First-principles data

According to PBEsol, ZnCd<sub>4</sub>S<sub>2</sub>Te<sub>3</sub> (R3m) has a G<sub>H</sub> of 16.31 GPa, a Young's modulus (Voigt–Reuss–Hill average) of 44.02 GPa, a C11 of 74.23 GPa, a C12 of 36.29 GPa, a C13 of 33.34 GPa and a C33 of 84.42 GPa.

According to optB86b-vdW, Ba<sub>2</sub>Bi<sub>3</sub> (C2/m) has an electronic DOS in a window of about ±0.4 eV centered on the Fermi energy of 0.430 states/eV per atom.

At the PBEsol level, Pd2Au2Sn (I4/mmm) shows a formation energy from the elements of -0.3 eV per atom.

At the TM level, Na<sub>2</sub>RuBr<sub>6</sub> (R-3) (remark: doubtful: it includes the strain energy of another functional's geometry) shows a formation energy from the elements of -1.0 eV per atom.

At the PBEsol level, Ti<sub>4</sub>RuPd (P4/mmm) (-3% biaxial strain in the (001) plane) (remark: doubtful: the average over energy may be far from the value at the Fermi level itself, and can even change the other way) shows an electronic DOS in a window of about ±0.2 eV centered on the Fermi energy of 0.742 states/eV per atom.

At the PBEsol level, Ta<sub>3</sub>Nb<sub>5</sub>Pt<sub>2</sub> (Amm2) (+2.4% shear strain between [010] and [100]) (remark: without LO-TO splitting) shows a maximum zone-center phonon frequency (no LO-TO splitting) of 234 cm^-1.

At the r²SCAN level, MgCdSc<sub>8</sub>Zr<sub>2</sub> (I4/mmm) shows an electronic DOS in a window of about ±0.4 eV centered on the Fermi energy of 1.324 states/eV per atom, a highest Gamma-point phonon wavenumber of the calculated cell of 265.8 cm^-1 and a MgSc<sub>4</sub>Zr–CdSc<sub>4</sub>Zr mixing energy (P4/mmm endmembers as reference) of -4.354 meV per atom.

According to rVV10, Ir4Se3SF4 (R3m) has a directional harmonic mean hole mass ⟨1/m<sub>h</sub>*⟩⁻¹ of 0.783 m_0, a G<sub>H</sub> of 22.74 GPa, a Young's modulus (Voigt–Reuss–Hill average) of 60.17 GPa, a C11 of 154.8 GPa, a C12 of 58.57 GPa and a C13 of 28.82 GPa.